## clean GaN(10-10) surface, ordered monolayer of the carboxylic acid C3H6O2 (R-COOH → RCOO* + H*, R = ethyl, H* on a surface anion), areal density 4.06 nm⁻², 2-molecule supercell
optB88-vdW on rev-vdW-DF2 geometries results
remark: this kind of calculation missed its lab check; such changes were mostly too negative
ΔWF upon coating (vacuum-level offset, band bending not included): -0.93 eV